Calculated properties

crystal & method & remark & minimum Al(ads)-Al(surf) bond distance [angstrom] & shortest Al-Zr distance (adsorbate Al, surface Zr) [angstrom] & shortest C-Al distance (adsorbate C, surface Al) [angstrom] & d_max(Al-C) within the adsorbate [angstrom] & largest C-C bond length inside the adsorbate [angstrom] \\
\hline
Al(CH3CH(CH2)CH3)2 adsorbed on Al-terminated D023-ZrAl3(110) & rev-vdW-DF2 & some starts fell apart, so it may be short-lived & 2.66 & 2.85 & 2.29 & 2.18 & 1.54 \\